Calculated properties

B₅P (P4mm, no. 99) by DFT-r2SCAN → formation energy 0.10 eV per atom
Rb₂AgVSe₄ (Fddd, no. 70) by DFT-PBE → formation energy -0.79 eV per atom
BeSO₄ (Cc, no. 9) by DFT-r2SCAN → formation energy -1.97 eV per atom [observed: BeSO4 (α, I-4): formation enthalpy -288.05 kcal/mol (298 K)]
Cs₃OI (P6₃/mmc, no. 194) by r2SCAN+rVV10 → formation energy -1.50 eV per atom
Rb₂AuTl (Cmcm, no. 63) by DFT-HSE06 → formation energy -0.09 eV per atom
BaFe₂(PO₄)₂ (P1, no. 1) by r2SCAN+U → formation energy -2.53 eV per atom
CaCo₄O₅ (C2/m, no. 12) by r2SCAN+U → formation energy -1.61 eV per atom
VI₃ (R3̄, no. 148) by DFT-r2SCAN → formation energy -0.71 eV per atom [observed: formation enthalpy -67 kcal/mol (BiI3 type, 298 K)]